Relaxed structures from a DFT study of Sr on Al's site in Al8SbAs7 (F-43m)

They can include metastable forms and reference structures, such as a clean host or a free molecule. Learned potentials proposed many of the starting structures, and made any amorphous part.

A periodic cell (Al31As28Sb4Sr, charge -1), relaxed in r2SCAN with forces of up to 0.23 eV/Å left:
64
Lattice="0 11.485 0 -11.485 0 0 0 0 11.485" pbc="T T T"
Sb -11.296 0.189 0.15
Al -7.145 4.343 1.346
Al -4.351 1.391 1.4
Al -1.546 4.332 1.426
Al -10.094 7.136 1.4
Al -7.153 9.941 1.427
Al -1.402 10.084 1.435
Al -4.182 7.302 1.486
Sr -9.459 2.022 1.975
As -5.817 2.823 2.823
As -8.664 5.67 2.823
As -0.023 8.583 2.847
As -2.903 11.464 2.847
As -2.944 5.75 2.866
As -5.734 8.541 2.865
As -0.361 3.077 3.086
As -8.406 11.122 3.09
Al -1.53 7.221 4.227
Al -4.264 9.955 4.226
Al -7.172 1.345 4.321
Al -1.54 1.417 4.343
Al -10.141 4.312 4.32
Al -4.373 4.271 4.281
Al -7.215 7.115 4.28
Al -10.07 9.945 4.344
As -8.669 2.817 5.675
As -5.782 5.706 5.72
As -2.892 8.594 5.741
As -0.04 11.447 5.708
As -2.942 2.86 5.751
Sb -0.044 5.832 5.827
As -8.626 8.544 5.752
Sb -5.653 11.44 5.827
Al -10.095 1.392 7.147
Al -7.219 4.267 7.13
Al -1.531 4.228 7.213
Al -4.342 7.145 7.15
Al -7.259 9.956 7.213
Al -1.45 10.037 7.177
Al -4.192 1.482 7.291
Al -10.003 7.294 7.292
As -5.733 2.851 8.546
As -8.635 5.751 8.546
As -0.029 2.85 8.579
As -2.89 5.739 8.594
As -5.748 8.596 8.595
As -8.636 11.458 8.579
As -0.022 8.656 8.658
As -2.83 11.466 8.659
Al -7.152 1.412 9.954
Al -4.272 4.223 9.953
Al -10.076 4.335 9.955
Al -7.265 7.214 9.953
Al -1.452 7.171 10.044
Al -4.315 10.035 10.044
Al -1.428 1.443 10.064
Al -10.043 10.057 10.062
As -8.345 3.142 11.088
Sb -5.638 5.849 11.431
As -2.916 2.842 11.461
As -0.045 5.699 11.456
As -8.643 8.572 11.461
As -2.815 8.672 11.471
As -5.789 11.441 11.455

A periodic cell (Al31As28Sb4Sr, charge +1), relaxed in r2SCAN with forces of up to 0.19 eV/Å left:
64
Lattice="0 11.485 0 -11.485 0 0 0 0 11.485" pbc="T T T"
As -5.721 0.021 0.013
As -8.736 2.78 0.011
Sb -5.724 5.622 0.019
As -11.451 5.755 0.012
As -8.46 8.536 0.031
As -2.695 2.816 0.06
Al -4.275 1.435 1.431
Al -7.306 4.142 1.443
Al -10.019 7.178 1.428
Sr -11.062 1.407 1.457
Al -1.46 4.481 1.519
Al -4.377 7.226 1.511
Al -1.521 9.841 1.452
Al -7.167 10.108 1.478
As -2.715 0.057 2.82
As -5.731 2.856 2.849
As -8.53 5.785 2.846
As -8.708 11.482 2.792
As -2.967 5.822 2.901
As -11.443 8.61 2.865
As -5.73 8.685 2.896
As -0.25 3.374 3.376
Al -7.286 1.444 4.147
Al -1.488 7.257 4.234
Al -4.144 10.019 4.214
Al -4.353 4.315 4.315
Al -7.126 7.208 4.32
Al -9.994 10.068 4.302
Al -9.789 4.378 4.367
Al -1.48 1.523 4.479
Sb -5.717 0.013 5.627
As -11.458 0.023 5.742
As -8.593 8.619 5.741
As -2.84 8.621 5.745
As -8.519 2.861 5.768
As -2.976 2.901 5.825
As -5.733 5.76 5.758
Sb -0.01 5.802 5.801
Al -1.447 10.099 7.138
Al -10.016 1.442 7.154
Al -4.38 1.509 7.241
Al -7.122 4.323 7.214
Al -4.278 7.168 7.171
Al -7.133 9.979 7.161
Al -1.494 4.235 7.255
Al -9.921 7.276 7.273
As -8.472 0.042 8.519
As -2.968 11.48 8.54
As -11.437 2.872 8.592
As -8.594 5.744 8.619
As -2.846 5.74 8.625
As -5.704 8.598 8.597
As -0.057 8.652 8.648
As -5.738 2.894 8.69
Al -1.496 1.449 9.84
Al -9.597 9.885 9.874
Al -4.147 4.204 10.031
Al -7.127 7.156 9.98
Al -7.188 1.481 10.115
Al -9.994 4.298 10.069
Al -1.451 7.138 10.095
Al -4.339 10.054 10.054
Sb -0.221 10.852 10.864
As -2.976 8.533 11.476

A periodic cell (Al31As28Sb4Sr, atomic moments summing to 0.5 μB), relaxed in r2SCAN:
64
Lattice="0 11.485 0 -11.485 0 0 0 0 11.485" pbc="T T T"
As -5.729 0.014 0.004
As -2.786 2.866 0.034
As -11.456 5.747 0.001
Sb -5.735 5.69 0.012
As -8.531 8.59 0.014
Al -4.29 1.436 1.426
Al -7.277 4.183 1.446
Al -10.024 7.174 1.424
Sr -10.664 1.385 1.515
Al -1.473 4.434 1.485
Al -4.319 7.231 1.506
Al -1.54 9.886 1.504
Al -7.142 10.065 1.466
As -2.793 0.042 2.855
As -5.733 2.863 2.851
As -8.57 5.755 2.854
As -2.939 5.806 2.889
As -11.442 8.615 2.872
As -5.722 8.638 2.887
As -8.569 11.402 2.889
As -0.308 3.282 3.273
Al -7.241 1.456 4.2
Al -1.48 7.245 4.244
Al -4.189 10.002 4.234
Al -9.909 4.334 4.324
Al -4.336 4.316 4.311
Al -7.148 7.184 4.31
Al -9.982 10.044 4.322
Al -1.488 1.499 4.434
As -11.456 0.015 5.731
Sb -5.715 0.005 5.701
As -8.562 2.864 5.741
As -8.589 8.594 5.75
As -2.839 8.623 5.748
As -2.952 2.894 5.808
Sb -11.471 5.794 5.788
As -5.733 5.754 5.752
Al -10.024 1.437 7.161
Al -7.147 4.311 7.188
Al -1.488 4.251 7.237
Al -9.94 7.238 7.25
Al -4.282 7.175 7.173
Al -7.184 9.978 7.2
Al -1.41 10.073 7.158
Al -4.321 1.508 7.251
As -8.535 0.022 8.569
As -2.923 0 8.562
As -11.442 2.888 8.596
As -5.74 2.886 8.647
As -8.587 5.744 8.606
As -2.847 5.75 8.622
As -11.471 8.591 8.583
As -5.711 8.607 8.607
Al -1.521 1.522 9.887
Al -9.793 9.897 9.883
Al -4.201 4.237 10.005
Al -7.183 7.201 9.983
Al -7.173 1.472 10.078
Al -9.987 4.311 10.054
Al -1.414 7.165 10.064
Al -4.32 10.059 10.056
Sb -0.319 10.991 10.98
As -8.636 2.848 11.434
As -2.934 8.555 11.476

A periodic cell (Al31As28Sb4Sr, charge -1), relaxed in r2SCAN with forces of up to 0.11 eV/Å left:
64
Lattice="0 11.485 0 -11.485 0 0 0 0 11.485" pbc="T T T"
As -5.747 0.043 0.032
As -2.86 2.828 0.048
As -11.441 5.736 0.031
As -8.658 8.622 0.05
Al -4.309 1.426 1.436
Al -1.43 4.311 1.429
Al -10.061 7.175 1.436
Al -7.172 10.053 1.429
Al -9.984 1.499 1.488
Al -7.222 4.26 1.478
Al -4.243 7.24 1.484
Al -1.495 9.988 1.492
As -2.86 0.038 2.837
As -5.738 2.839 2.827
As -8.645 5.746 2.825
As -11.447 8.623 2.838
As -0.002 2.873 2.868
As -2.866 5.74 2.867
As -5.742 8.618 2.866
As -8.61 11.482 2.868
Al -7.232 1.494 4.245
Al -9.987 4.251 4.244
Al -1.453 7.268 4.199
Al -4.214 10.031 4.197
Al -1.431 1.433 4.308
Al -4.332 4.264 4.252
Al -7.219 7.151 4.25
Al -10.05 10.052 4.309
As -5.96 5.523 5.503
As -2.673 8.81 5.551
As -11.455 0.029 5.729
As -8.65 2.833 5.737
As -2.866 2.883 5.731
Sb -0.011 5.743 5.735
As -8.6 8.617 5.731
Sb -5.739 11.471 5.736
Al -7.22 4.262 7.133
Al -1.39 10.093 7.139
Al -10.058 1.429 7.165
Al -4.243 1.494 7.226
Sr -4.354 7.143 7.213
Al -9.99 7.239 7.226
Al -1.432 4.189 7.259
Al -7.296 10.053 7.259
As -8.651 0.059 8.617
As -11.428 2.835 8.619
As -5.737 2.885 8.601
As -8.599 5.746 8.601
As -0.004 8.618 8.606
As -2.865 11.479 8.607
As -2.636 5.536 8.823
As -5.959 8.854 8.832
Al -7.164 1.445 10.044
Al -1.494 1.499 9.983
Al -4.204 4.191 10.035
Al -10.037 4.319 10.044
Al -7.295 7.276 10.039
Al -9.982 9.989 9.982
Al -1.372 7.151 10.097
Al -4.333 10.111 10.099
Sb -5.729 5.753 11.45
Sb -11.483 -0.001 11.477
As -8.603 2.88 11.473
As -2.866 8.617 11.461

A periodic cell (Al31As28Sb4Sr, charge +1), relaxed in r2SCAN with forces of up to 0.13 eV/Å left:
64
Lattice="0 11.485 0 -11.485 0 0 0 0 11.485" pbc="T T T"
As -5.766 0.09 0.087
As -2.828 2.793 0.102
As -11.396 5.72 0.087
As -8.693 8.658 0.103
Al -7.202 4.283 1.412
Al -1.509 9.976 1.428
Al -4.31 1.433 1.532
Al -9.978 1.507 1.467
Al -1.415 4.316 1.467
Al -10.053 7.175 1.532
Al -4.234 7.252 1.465
Al -7.169 10.07 1.467
As -5.74 2.939 2.847
As -8.546 5.745 2.847
As -8.622 0.019 2.864
As -11.466 2.863 2.864
As -2.874 5.761 2.858
As -5.724 8.612 2.858
As -0.048 8.62 2.859
As -2.865 11.438 2.859
Al -7.241 1.544 4.199
Al -9.942 4.244 4.199
Al -1.419 1.393 4.258
Al -4.345 4.364 4.31
Al -7.121 7.14 4.31
Al -1.546 7.284 4.274
Al -4.201 9.94 4.274
Al -10.093 10.066 4.258
As -2.879 2.84 5.65
As -8.646 8.606 5.649
As -11.474 0.011 5.723
Sb -5.719 0.051 5.661
As -8.608 2.877 5.736
Sb -11.434 5.767 5.661
As -5.733 5.752 5.756
As -2.885 8.601 5.8
Al -1.367 4.126 7.039
Al -7.359 10.117 7.039
Al -10.045 1.44 7.112
Al -7.158 4.327 7.113
Al -1.433 10.052 7.108
Al -4.243 1.507 7.202
Al -9.978 7.242 7.202
Sr -4.351 7.136 8.053
As -2.871 0.016 8.577
As -8.644 0.058 8.636
As -11.427 2.84 8.636
As -5.729 2.875 8.587
As -8.61 5.756 8.588
As -11.469 8.615 8.577
As -2.354 5.253 8.907
As -6.233 9.132 8.908
Al -7.153 1.466 10.049
Al -1.5 1.486 9.976
Al -4.185 4.096 10.037
Al -10.02 4.332 10.049
Al -7.39 7.3 10.038
Al -9.999 9.986 9.977
Al -1.258 7.143 10.105
Al -4.343 10.227 10.106
Sb -5.689 5.795 11.365
As -2.894 8.591 11.358
Sb -11.478 0.008 11.467
As -8.598 2.888 11.456

A periodic cell (Al31As28Sb4Sr, atomic moments summing to 0.6 μB), relaxed in r2SCAN with forces of up to 0.12 eV/Å left:
64
Lattice="0 11.485 0 -11.485 0 0 0 0 11.485" pbc="T T T"
As -5.751 0.081 0.064
As -2.836 2.798 0.093
As -11.405 5.735 0.064
As -8.688 8.649 0.093
Al -7.207 4.278 1.427
Al -1.414 4.32 1.449
Al -7.165 10.071 1.449
Al -4.306 1.425 1.51
Al -9.978 1.507 1.47
Al -10.061 7.179 1.51
Al -4.235 7.251 1.469
Al -1.495 9.99 1.458
As -5.739 2.908 2.839
As -8.578 5.747 2.838
As -8.615 0.015 2.862
As -11.47 2.87 2.862
As -2.866 5.759 2.856
As -5.726 8.619 2.856
As -0.027 8.623 2.87
As -2.863 11.458 2.87
Al -7.233 1.526 4.216
Al -9.96 4.253 4.216
Al -1.42 1.413 4.278
Al -4.333 4.331 4.282
Al -7.154 7.151 4.282
Al -1.526 7.28 4.269
Al -4.205 9.96 4.269
Al -10.072 10.065 4.278
As -11.473 0.012 5.724
Sb -5.723 0.032 5.69
As -8.627 2.859 5.729
As -2.868 2.865 5.681
As -5.8 5.685 5.654
Sb -11.454 5.763 5.691
As -8.62 8.618 5.681
As -2.857 8.628 5.763
Al -10.054 1.431 7.137
Al -1.373 4.147 7.126
Al -7.18 4.306 7.102
Al -7.338 10.112 7.126
Al -1.427 10.058 7.117
Al -4.239 1.506 7.208
Al -9.978 7.247 7.208
Sr -4.413 7.074 7.84
As -2.86 0.019 8.589
As -8.653 0.066 8.612
As -11.419 2.832 8.612
As -5.725 2.889 8.589
As -8.596 5.761 8.589
As -11.466 8.625 8.588
As -2.413 5.33 8.924
As -6.156 9.073 8.925
Al -7.158 1.458 10.035
Al -1.483 1.497 9.983
Al -10.028 4.328 10.035
Al -9.989 10.003 9.983
Al -4.186 4.126 10.056
Al -1.294 7.164 10.107
Al -7.359 7.299 10.057
Al -4.321 10.191 10.107
Sb -5.7 5.785 11.391
As -2.873 8.612 11.404
Sb -11.478 0.008 11.476
As -8.597 2.888 11.453

A periodic cell (Al31As28Sb4Sr, charge +1), relaxed in r2SCAN:
64
Lattice="0 11.485 0 -11.485 0 0 0 0 11.485" pbc="T T T"
Sb -11.469 0.014 0
As -11.433 5.743 0.026
As -2.827 2.797 0.087
Al -4.315 1.362 1.432
Al -7.217 4.287 1.445
Al -1.431 4.343 1.446
Al -10.052 7.253 1.42
Al -7.182 10.116 1.385
Al -9.996 1.551 1.474
Al -4.244 7.288 1.467
Al -1.494 10.052 1.515
As -8.633 0.027 2.836
As -5.762 2.824 2.778
As -8.648 5.754 2.809
As -2.871 5.793 2.846
As -5.737 8.697 2.818
As -2.872 0.034 2.908
As -0.01 2.907 2.869
As -11.474 8.653 2.853
Al -7.247 1.505 4.218
Al -10.014 4.287 4.243
Al -4.345 4.294 4.157
Al -7.272 7.343 4.187
Al -1.514 7.331 4.241
Al -1.448 1.492 4.318
Al -4.221 9.997 4.276
Al -10.088 10.116 4.289
As -6.196 5.479 5.276
Sb -5.74 0.037 5.724
As -0.044 0.026 5.728
As -8.695 2.816 5.703
Sb -0.002 5.81 5.723
As -2.896 8.612 5.742
As -8.632 8.705 5.72
As -2.897 2.988 5.753
Al -7.317 4.276 7.117
Al -1.482 10.055 7.114
Al -10.056 1.364 7.156
Al -4.25 1.541 7.213
Sr -4.307 6.39 7.231
Al -9.98 7.288 7.212
Al -7.202 10.022 7.248
Al -1.335 4.207 7.251
As -8.57 0.047 8.599
As -2.878 0.03 8.585
As -11.39 2.803 8.642
As -5.714 2.975 8.57
As -8.609 5.788 8.588
As -5.746 8.649 8.596
As -11.455 8.694 8.581
As -2.361 5.435 9.105
Al -7.157 1.498 10.025
Al -1.489 1.491 9.98
Al -10.017 4.342 10.031
Al -7.232 7.332 9.96
Al -9.955 10.051 9.974
Al -4.352 10.079 9.998
Al -4.207 4.191 10.127
Al -1.305 7.352 10.153
As -5.746 0.038 11.431
Sb -5.731 5.804 11.45
As -8.6 2.907 11.458
As -8.617 8.652 11.481
As -2.875 8.702 11.48

A periodic cell (Al31As28Sb4Sr, atomic moments summing to 0.6 μB), relaxed in r2SCAN with forces of up to 0.14 eV/Å left:
64
Lattice="0 11.485 0 -11.485 0 0 0 0 11.485" pbc="T T T"
Sb -11.472 0.013 0.004
As -11.422 5.753 0.038
As -8.622 8.646 0.02
As -2.831 2.8 0.091
Al -4.308 1.375 1.446
Al -1.419 4.339 1.447
Al -10.045 7.22 1.435
Al -7.171 10.098 1.408
Al -9.985 1.528 1.479
Al -7.215 4.287 1.466
Al -4.237 7.275 1.478
Al -1.486 10.028 1.508
As -5.741 2.836 2.797
As -8.642 5.768 2.821
As -5.736 8.668 2.843
As -8.613 0.027 2.853
As -2.862 0.023 2.894
As -11.48 2.898 2.87
As -2.865 5.779 2.858
As -11.458 8.648 2.855
Al -7.234 1.512 4.233
Al -9.996 4.281 4.245
Al -4.338 4.288 4.199
Al -7.24 7.258 4.218
Al -1.49 7.318 4.233
Al -1.431 1.471 4.312
Al -4.221 10.005 4.263
Al -10.063 10.1 4.296
As -6.078 5.505 5.385
Sb -5.736 0.03 5.728
As -0.012 0.026 5.732
As -8.675 2.829 5.724
As -2.879 2.944 5.739
Sb 0.001 5.795 5.731
As -8.612 8.673 5.719
As -2.831 8.671 5.705
Al -7.268 4.276 7.123
Al -1.446 10.075 7.128
Al -10.041 1.38 7.163
Al -4.244 1.524 7.218
Al -1.348 4.178 7.234
Al -9.972 7.274 7.22
Al -7.226 10.034 7.243
Sr -4.272 6.6 7.31
As -8.588 0.04 8.612
As -2.867 0.032 8.597
As -11.387 2.81 8.635
As -5.722 2.939 8.589
As -8.593 5.779 8.597
As -11.459 8.669 8.594
As -5.796 8.724 8.66
As -2.378 5.37 9.085
Al -7.159 1.478 10.04
Al -1.479 1.492 9.99
Al -10.016 4.341 10.042
Al -7.241 7.325 9.986
Al -9.964 10.031 9.99
Al -4.336 10.097 10.031
Al -4.221 4.163 10.122
Al -1.31 7.282 10.146
As -5.739 0.038 11.463
As -8.594 2.905 11.471
Sb -5.725 5.793 11.453
As -2.866 8.673 11.472

A periodic cell (Al31As28Sb4Sr, atomic moments summing to 0.6 μB), relaxed in r2SCAN with forces of up to 0.13 eV/Å left:
64
Lattice="0 11.485 0 -11.485 0 0 0 0 11.485" pbc="T T T"
As -11.394 5.74 0.023
As -8.621 8.641 0.002
As -2.81 2.792 0.065
Al -4.302 1.394 1.438
Al -9.969 1.521 1.447
Al -7.198 4.284 1.423
Al -1.402 4.332 1.425
Al -10.023 7.208 1.428
Al -4.223 7.265 1.446
Al -7.157 10.085 1.388
Al -1.477 10.016 1.455
As -8.599 0.022 2.824
As -2.854 0.006 2.85
As -11.462 2.886 2.841
As -5.724 2.867 2.783
As -8.602 5.762 2.801
As -2.853 5.77 2.828
As -11.457 8.641 2.818
As -5.726 8.646 2.816
Al -7.223 1.525 4.192
Al -9.969 4.271 4.205
Al -4.337 4.314 4.208
Al -7.19 7.208 4.22
Al -1.485 7.31 4.201
Al -4.213 9.994 4.225
Al -1.417 1.448 4.269
Al -10.05 10.085 4.258
As -5.917 5.614 5.494
As -11.465 0.029 5.695
Sb -5.726 0.035 5.677
As -8.637 2.851 5.699
As -2.87 2.909 5.682
Sb -11.465 5.789 5.685
As -8.6 8.655 5.673
As -2.811 8.679 5.669
Al -10.025 1.408 7.119
Al -1.347 4.155 7.149
Al -7.207 4.303 7.074
Al -1.42 10.082 7.086
Al -4.231 1.51 7.182
Al -9.959 7.266 7.183
Al -7.256 10.066 7.174
Sr -4.227 6.782 7.496
As -2.852 0.022 8.562
As -8.604 0.05 8.578
As -11.385 2.822 8.601
As -5.716 2.911 8.553
As -8.579 5.773 8.558
As -11.456 8.651 8.556
As -5.877 8.826 8.681
As -2.325 5.285 9.064
Al -7.149 1.465 10.008
Al -1.466 1.486 9.953
Al -9.995 4.338 10.009
Al -7.254 7.324 9.957
Al -9.959 10.015 9.953
Al -4.334 10.127 10.021
Al -4.219 4.124 10.081
Al -1.281 7.248 10.12
As -8.58 2.896 11.437
Sb -5.704 5.794 11.398
As -2.862 8.653 11.417
Sb -11.455 0.01 11.45
As -5.732 0.052 11.463

A periodic cell (Al31As28Sb4Sr, charge -1), relaxed in r2SCAN:
64
Lattice="0 11.485 0 -11.485 0 0 0 0 11.485" pbc="T T T"
As -5.739 0.044 0.034
As -2.854 2.805 0.039
As -11.435 5.722 0.022
As -8.671 8.61 0.054
Al -4.306 1.417 1.444
Al -1.422 4.294 1.415
Al -10.069 7.16 1.441
Al -7.167 10.043 1.418
Al -9.979 1.484 1.471
Al -7.218 4.248 1.453
Al -4.239 7.223 1.463
Al -1.487 9.977 1.475
As -2.862 0.007 2.833
As -5.738 2.838 2.819
As -8.635 5.729 2.81
As -2.861 5.726 2.847
As -11.465 8.604 2.842
As -5.734 8.601 2.847
As -11.478 2.856 2.853
As -8.607 11.47 2.854
Al -7.227 1.481 4.23
Al -9.981 4.237 4.228
Al -4.324 4.258 4.243
Al -7.207 7.134 4.236
Al -1.47 7.249 4.211
Al -4.208 9.997 4.207
Al -1.425 1.411 4.286
Al -10.052 10.041 4.29
As -5.943 5.519 5.491
As -2.728 8.734 5.599
As -11.462 0.006 5.717
As -8.651 2.813 5.723
As -2.856 2.863 5.71
Sb -11.479 5.732 5.718
As -8.596 8.607 5.71
Sb -5.734 11.464 5.717
Al -7.211 4.248 7.106
Al -1.401 10.064 7.122
Al -10.069 1.414 7.154
Al -4.242 1.481 7.207
Al -1.421 4.18 7.228
Al -9.979 7.224 7.209
Al -7.302 10.06 7.232
Sr -4.435 7.119 7.331
As -8.662 0.05 8.601
As -11.432 2.825 8.602
As -5.728 2.871 8.587
As -8.59 5.732 8.588
As -11.476 8.601 8.59
As -2.864 11.472 8.593
As -2.602 5.498 8.821
As -6.026 8.916 8.882
Al -7.16 1.428 10.027
Al -1.482 1.479 9.975
Al -4.19 4.175 10.026
Al -10.035 4.304 10.031
Al -7.306 7.269 10.043
Al -9.987 9.981 9.976
Al -1.36 7.132 10.081
Al -4.331 10.116 10.095
Sb -5.724 5.741 11.429
As -2.86 8.605 11.443
As -8.599 2.863 11.454
Sb -11.478 11.474 11.473

A periodic cell (Al31As28Sb4Sr, charge -1), relaxed in r2SCAN with forces of up to 0.13 eV/Å left:
64
Lattice="0 11.485 0 -11.485 0 0 0 0 11.485" pbc="T T T"
Sb -11.478 0.007 0.009
As -5.737 0.057 0.042
As -11.428 5.747 0.042
As -2.85 2.823 0.069
As -8.663 8.636 0.07
Al -1.416 4.319 1.436
Al -7.165 10.07 1.437
Al -4.301 1.421 1.459
Al -9.977 1.508 1.491
Al -7.211 4.274 1.477
Al -10.065 7.184 1.459
Al -4.232 7.252 1.489
Al -1.485 10 1.503
As -5.731 2.849 2.829
As -8.636 5.755 2.828
As -8.606 0.009 2.875
As -2.856 0.027 2.866
As -11.476 2.879 2.875
As -2.853 5.752 2.869
As -11.459 8.629 2.866
As -5.733 8.631 2.869
Al -7.224 1.505 4.248
Al -9.98 4.261 4.248
Al -4.321 4.276 4.249
Al -7.209 7.163 4.249
Al -1.47 7.279 4.237
Al -4.206 10.015 4.237
Al -1.422 1.44 4.315
Al -10.045 10.063 4.315
As -5.98 5.505 5.474
As -2.747 8.738 5.643
As -11.465 0.02 5.739
Sb -5.732 0.006 5.737
As -8.66 2.825 5.742
As -2.854 2.897 5.734
Sb -11.479 5.753 5.737
As -8.587 8.631 5.734
Al -7.223 4.261 7.126
Al -1.406 10.079 7.146
Al -10.065 1.421 7.178
Al -4.234 1.507 7.228
Al -9.978 7.25 7.227
Al -1.407 4.199 7.257
Sr -4.447 7.044 7.34
Al -7.287 10.079 7.257
As -2.857 0.014 8.615
As -8.645 0.068 8.627
As -11.418 2.841 8.627
As -5.72 2.901 8.607
As -8.584 5.765 8.607
As -11.471 8.628 8.615
As -2.578 5.509 8.862
As -5.98 8.91 8.866
Al -7.154 1.46 10.05
Al -1.477 1.504 9.998
Al -9.981 10.008 9.998
Al -4.182 4.197 10.057
Al -10.025 4.331 10.05
Al -1.353 7.163 10.107
Al -7.29 7.302 10.059
Al -4.322 10.133 10.107
As -8.594 2.891 11.479
Sb -5.716 5.77 11.455
As -2.854 8.631 11.468

A periodic cell (Al63As56Sb8Sr, atomic moments summing to 0.6 μB), relaxed in r2SCAN:
128
Lattice="-11.485 0 11.485 0 11.485 11.485 -11.485 11.485 0" pbc="T T T"
Sb -11.486 11.495 0.016
As -2.859 2.823 0.062
As -8.675 8.641 0.075
As -2.862 0.029 2.86
As -5.736 2.875 2.866
As -8.596 5.74 2.864
As -2.874 5.734 2.87
As -11.452 8.622 2.864
As -5.743 8.609 2.876
As -8.607 11.485 2.893
As -11.487 14.357 2.887
Al -4.313 4.31 4.313
Al -7.173 7.171 4.316
Al -10.043 10.056 4.324
Al -12.909 12.917 4.32
As -14.214 8.728 5.62
As -8.606 2.872 5.741
As -5.74 5.741 5.748
Sb -0.009 5.737 5.745
As -8.61 8.608 5.745
Sb -17.211 11.478 5.732
As -11.451 11.513 5.748
As -14.36 14.351 5.744
As -2.869 8.613 5.752
Sb -5.736 11.479 5.754
As -8.638 14.325 5.757
Al -12.871 10.069 7.134
Al -7.177 4.313 7.177
Al -9.992 7.227 7.24
Al -4.311 7.175 7.179
Al -7.233 9.985 7.246
Al -10.048 12.912 7.19
Al -15.739 12.978 7.249
Al -12.985 15.73 7.245
As -8.667 0.067 8.649
As -11.43 2.836 8.628
As -5.745 2.877 8.622
As -8.609 5.736 8.622
As -2.872 5.748 8.622
As -11.489 8.606 8.615
As -5.732 8.61 8.624
As -0.012 8.611 8.618
As -14.345 11.471 8.606
As -8.611 11.48 8.624
As -2.866 11.478 8.623
As -11.484 14.351 8.618
As -5.742 14.352 8.618
As -8.619 17.207 8.597
As -14.105 5.506 8.811
As -17.68 9.083 9.054
Al -7.233 7.234 10.002
Al -9.987 9.976 9.994
Al -12.977 12.977 9.999
Al -15.731 15.738 10.005
Al -10.042 4.311 10.067
Al -12.842 7.12 10.095
Al -4.306 10.053 10.064
Al -18.658 12.948 10.077
Al -7.165 12.908 10.051
Al -10.057 15.788 10.055
Al -12.919 18.658 10.067
Al -15.764 10.168 10.169
As -11.433 5.731 11.542
As -14.345 8.595 11.467
As -8.609 8.61 11.5
Sb -11.479 11.478 11.484
As -5.742 11.48 11.492
As -8.61 14.35 11.476
As -20.095 14.366 11.507
As -14.349 14.357 11.496
Sb -17.225 17.228 11.501
As -11.482 17.222 11.488
As -14.354 20.097 11.494
As -17.238 11.556 11.563
Al -12.908 4.305 12.927
Al -10.035 7.173 12.938
Al -7.166 10.045 12.924
Al -18.657 10.065 12.948
Al -4.311 12.903 12.93
Al -12.913 15.798 12.925
Al -10.07 18.641 12.945
Al -15.735 7.237 12.975
Al -12.977 9.986 12.975
Al -15.776 12.949 12.958
Al -21.468 12.982 12.999
Al -9.987 12.978 12.981
Al -18.713 15.737 13.005
Al -7.224 15.737 12.957
Al -15.728 18.718 13.001
Al -12.975 21.473 12.991
As -8.627 5.746 14.357
As -11.483 8.61 14.356
As -14.347 11.481 14.359
As -8.611 11.474 14.358
As -17.214 14.351 14.367
As -11.485 14.352 14.359
As -14.346 17.217 14.368
As -17.229 20.097 14.373
Al -12.984 7.236 15.733
Al -15.73 9.991 15.738
Al -7.234 12.982 15.726
Al -21.469 15.729 15.746
Al -9.981 15.736 15.726
Al -12.945 18.735 15.708
Al -15.685 21.485 15.704
Al -10.062 10.053 15.79
Al -12.913 12.912 15.798
Al -18.712 12.981 15.75
Al -15.802 15.787 15.8
Al -18.66 18.619 15.783
As -17.339 17.1 17.123
As -8.627 8.596 17.21
As -11.48 11.482 17.227
As -14.346 14.347 17.221
Sb -11.48 17.22 17.221
Al -10.057 12.933 18.643
Al -18.669 15.754 18.622
Al -12.917 10.06 18.661
Al -15.724 12.98 18.727
Al -12.906 15.664 18.718
Al -21.488 18.72 18.725
Al -18.837 21.57 18.672
Sr -15.924 18.811 19.01
Al -12.973 12.982 21.478
Al -15.674 15.658 21.506
Al -21.495 21.476 21.481
Al -18.838 18.694 21.562
Sb -17.197 17.226 22.93
